DFT results

## Fe2YbSi2 in I4/mmm, #139
r²SCAN results
remark: metallic, and in good metals electrons carry most of the heat
Pugh's ratio B/G: 1.99
compressional wave velocity: 4.84 km/s
transverse wave speed cT: 2.66 km/s
mean sound speed: 2.96 km/s
Debye temperature (ΘD): 355 K
amorphous limit of the lattice thermal conductivity: 0.92 W m-1 K-1

## GeSbTe in Pnna, #52
r2SCAN+rVV10 results
Pugh's ratio B/G: 1.97
compressional wave velocity: 2.74 km/s
transverse wave speed cT: 1.51 km/s
mean sound speed: 1.68 km/s
Debye temperature (ΘD): 157 K
amorphous limit of the lattice thermal conductivity: 0.31 W m-1 K-1

## SnPtTm in P-62m, #189
r²SCAN results
remark: metallic, and in good metals electrons carry most of the heat
Pugh's ratio B/G: 2.03
compressional wave velocity: 4.04 km/s
transverse wave speed cT: 2.20 km/s
mean sound speed: 2.45 km/s
Debye temperature (ΘD): 265 K
amorphous limit of the lattice thermal conductivity: 0.62 W m-1 K-1

## BiPtGaO6 in P-31c
r²SCAN results
Pugh's ratio B/G: 1.78
compressional wave velocity: 5.37 km/s
transverse wave speed cT: 3.04 km/s
mean sound speed: 3.38 km/s
Debye temperature (ΘD): 446 K
amorphous limit of the lattice thermal conductivity: 1.3 W m-1 K-1

## delafossite copper indium oxide in R-3m, #166
r²SCAN results
Pugh's ratio B/G: 3.55
compressional wave velocity: 5.50 km/s
transverse wave speed cT: 2.49 km/s
mean sound speed: 2.80 km/s
Debye temperature (ΘD): 349 K
amorphous limit of the lattice thermal conductivity: 1.0 W m-1 K-1

## AlGa6Y in P4/mmm, #123
r²SCAN results
remark: metallic, and in good metals electrons carry most of the heat
Pugh's ratio B/G: 3.22
compressional wave velocity: 4.00 km/s
transverse wave speed cT: 1.87 km/s
mean sound speed: 2.11 km/s
Debye temperature (ΘD): 238 K
amorphous limit of the lattice thermal conductivity: 0.62 W m-1 K-1

## C14H14N4O4 in P-1, #2
r2SCAN+rVV10 results
Pugh's ratio B/G: 2.03
compressional wave velocity: 4.57 km/s
transverse wave speed cT: 2.49 km/s
mean sound speed: 2.78 km/s
Debye temperature (ΘD): 398 K
amorphous limit of the lattice thermal conductivity: 1.2 W m-1 K-1

## lithium metaniobate in C2/c, #15
r²SCAN results
Pugh's ratio B/G: 3.73
compressional wave velocity: 5.07 km/s
transverse wave speed cT: 2.25 km/s
mean sound speed: 2.54 km/s
Debye temperature (ΘD): 330 K
amorphous limit of the lattice thermal conductivity: 1.0 W m-1 K-1
experiment: LiNbO3 (R3c): longitudinal speed of sound 6570 m/s, Debye temperature 569.2 K (293 K, from elastic constants, Hill average from single-crystal elastic constants, resonance); LiNbO3 (trigonal, R3c): transverse speed of sound 3.777 km/s (single crystal, 293 K, Hill average of single-crystal constants, adiabatic, resonance)